Task: estimate the r²SCAN result for Sc3Sb2Se (#71).
Answer: bulk modulus K 74 GPa

Task: estimate the LAK result for InGaPAs (Cm) (+1% uniaxial strain along [001]).
Answer: calculated smallest valence-to-conduction band gap at the same k-point 0.896 eV

Task: estimate the PET-OMAD-S (machine-learned potential) result for In4P3Bi (I-42m).
Answer: ΔE_f -0.1 eV per atom

Task: estimate the GGA-PBEsol result for Rb2NiF4 (I4/mmm) (spins 120° spiral).
Answer: net spin moment 0.0 μB per atom

Task: estimate the SevenNet-l3i5 (machine-learned potential) result for PtCu3Al (Imm2).
Answer: bulk modulus K 154 GPa

Task: estimate the BEEF-vdW result for NiPd2Sc (#123) (ferromagnetic (100) sheets with alternating magnetization).
Answer: N(E) within ~0.4 eV of E_F 0.900 states/eV per atom and largest single-site spin moment (m_max) 0.000 μ_B

Q: What does GGA-PBEsol give for MoAu5 (P-62m) (-1% biaxial strain in the (0001) plane)?
A: The volume per atom is 17 Å3/atom.

Q: What does PET-OMAD-S (machine-learned potential) give for BaNiO3-type barium titanium selenide?
A: The volume per atom is 25 Å3/atom.

Task: estimate the DSH result for Ag2N2C2SO (#6).
Answer: calculated VBM–CBM gap 4.3 eV

Q: What does r2SCAN+rVV10 give for CdGe2Br6 (#12) (lattice parameters set to PbGe2Br6 values)?
A: The optical absorption threshold at 10 per micron is 3.518 eV, the 589 nm reflectivity is 17.79 %, the refractive index at a wavelength of 589 nm is 2.459, the 589 nm extinction coefficient is 0.000, the refractive index at a wavelength of 193 nm is 0.978 and the 193 nm extinction coefficient is 1.985.

Task: estimate the HSE result for C14H26PdO6 (P-1) (remark: doubtful: it includes the strain energy of another functional's geometry).
Answer: ΔE_f -0.4 eV per atom

Q: What does r²SCAN give for PtPdGe (#186)?
A: The unit cell dimension a is 4.091 Å, the c is 6.631 Å, the volumetric mass density is 12.93 g/cm^3, the mean nearest-neighbour distance is 2.508 Å, the shortest Pt nearest-neighbour distance is 2.487 Å and the maximum first-shell bond length around platinum is 2.931 Å.